The band of the antisymmetric deformation of SiH3 bonded to Si (mixed with the antisymmetric deformation of SiH3 bonded to Ge; 2 modes per cell) at the reacting site after the step Si2H6(g) → SiH3* + SiH3* (at the two atoms of one dimer (bare Si and bare Ge)) on otherwise H-covered Si(001)-2×1 (2.4 nm² cell) was studied in rev-vdW-DF2 (remark: the product may have lower forms), where its intensity-weighted band centre (harmonic) equals 902 cm⁻¹. The band of the Si-I stretch of I bonded to Si (mixed with the skeletal bend at SiH2 bonded to I and O; one mode per cell) at the reacting site after the step O-H* + SiH2I2 → O-SiH2I* + HI on amorphous SiO2 with 4.1 OH per nm² (1.5 nm² cell) was studied in PBEsol (remark: such values missed their lab check in r2SCAN+rVV10; one small patch, and a learned potential made the glass; the product may have lower forms; less sure, as it couples to atoms that were held), where its harmonic normal-mode frequency equals 351 cm⁻¹. A carbon–magnesium defect pair (C_Si–Mg_Si) in β-trisilicon tetranitride (charge -1, C1 symmetry, local vibrational mode: the 2nd highest of 3 found about its light atoms) was studied in HSE06 at r2SCAN's lattice (remark: further local modes may be missing), where its mode frequency (harmonic) equals 1240 cm⁻¹. Within rev-vdW-DF2, the band of the O-H stretch of hydrogen-bonded OH bonded to two Al (the higher in wavenumber of 2 such; one mode per cell) at the reacting site after the step O-H* + MoCl5 → O-MoCl4* + HCl on hydroxylated α-Al2O3(0001) (15.3 bridging OH/nm²) (cell covering 1.4 square nanometres) (remark: such values missed their lab check in r2SCAN+rVV10; the product may have lower forms) is found to have a harmonic normal-mode frequency of 3467 cm⁻¹.